rhombohedral antimony(III) iodide (space group R-3, #148), under 4 GPa / PBE+D3(BJ) / relative volume change -15.51 %
As<sub>2</sub>AlB<sub>3</sub>N<sub>6</sub> (space group P3m1, #156), under 8 GPa / PBE+D3(BJ) / relative volume change -12.03 %
SnNbMoSe6 (space group P3m1), at 8 GPa / rev-vdW-DF2 / relative volume change -12.03 %
Sn<sub>2</sub>Si<sub>3</sub>CGe<sub>4</sub> (space group R3m, #160), under 6 GPa / DFT-PBEsol / relative volume change -6.944 %
Mo<sub>5</sub>W<sub>3</sub>N<sub>8</sub> (space group P-6m2, #187), under 5 GPa / DFT-r2SCAN / relative volume change -1.279 %
hexagonal close-packed iridium, under 15 GPa / DFT-r2SCAN / relative volume change -3.587 %
rhombohedral Al2InGaO6 (space group R3), P = 6 GPa / DFT-PBEsol / relative volume change -2.673 %
MnHgSSe (space group P3m1), at 0.5 GPa / DFT-PBEsol / relative volume change -0.845 %
Sb<sub>2</sub>RuCoO<sub>6</sub> (space group P4mm, #99), under 1 GPa / rev-vdW-DF2 / relative volume change -3.234 %
Sn<sub>2</sub>Sc<sub>2</sub>Ca (space group P4mm, #99), under 6 GPa / DFT-PBEsol / relative volume change -14.36 %
Ga<sub>4</sub>SeS<sub>3</sub> (space group P3m1, #156), under 2 GPa / PBE+D3(BJ) / relative volume change -4.966 %
SnCuAg<sub>2</sub> (space group P3m1, #156), under 5 GPa / DFT-r2SCAN / relative volume change -5.044 %